First-principles data

formula  symmetry  case  functional  electron affinity [eV]
GeSiC  I41md  (110) surface, 14.2 Å film  DFT (r2SCAN)  5.0